[DFT (r2SCAN)] Sc2ZrZn2 [#127]: enthalpy of formation = -0.23 eV atom⁻¹
[r2SCAN+rVV10] Ba6Bi3P [#14]: calculated band gap E_g = 0.81 eV